DFT results

Q: What does optB88-vdW give for Ta3Te4 (space group P63/m)?
A: The density of states within about 0.4 eV of the Fermi energy is 0.432 states/eV per atom.

Task: estimate the r2SCAN result for Sn incorporated on the Zr sublattice in 1T-zirconium ditelluride (sublattice concentration 1/9).
Answer: density of states within about 0.4 eV of the Fermi energy 0.283 states/eV per atom

Q: What does HSEsol give for Au incorporated on the Al sublattice in gamma′-Cu₃Al (sublattice concentration 1/8)?
A: The density of states within about 0.4 eV of the Fermi energy is 0.244 states/eV per atom.

Q: What does BEEF-vdW give for BaAuGe (space group No. 194)?
A: The density of states within about 0.4 eV of the Fermi energy is 0.736 states/eV per atom.

Q: What does GAM give for La3SnO3 (space group C2/m) (remark: doubtful: the average over energy may be far from the value at the Fermi level itself, and can even change the other way)?
A: The density of states within about 0.4 eV of the Fermi energy is 0.266 states/eV per atom.

Task: estimate the SCAN result for Cd substituting for Ir in IrO2 (space group P42/mnm) (1 in 8).
Answer: density of states within about 0.4 eV of the Fermi energy 0.508 states/eV per atom

Task: estimate the r2SCAN result for Np₂Se₅ (space group No. 137).
Answer: density of states within about 0.4 eV of the Fermi energy 0.573 states/eV per atom, spin polarization near the Fermi level 77.86 % and largest atomic spin magnetic moment 3.383 Bohr magnetons

Task: estimate the rev-vdW-DF2 result for LaCuO3 (space group R-3c).
Answer: density of states within about 0.4 eV of the Fermi energy 0.246 states/eV per atom